Computed values

At the DD-PBE0 on HSE06 geometries level, N on O's site next to N on O's site in beta-Ga2O3 [C2/m] (charge +1, spin 1/2, on the O site with 3 Ga at a mean 1.87 Å and the O site with 3 Ga at a mean 1.87 Å, about C2h symmetry, nucleus: Ga with 3 O at 1.82 to 1.87 Å and 1 N at 1.97 Å, 1.97 Å from the atom with the most spin, mean of 4 alike) (remark: this charge is never the stable one) shows a ⁶⁹Ga quadrupole coupling constant of 26.3 MHz and a Voronoi spin population of the atom of 0.009 electrons.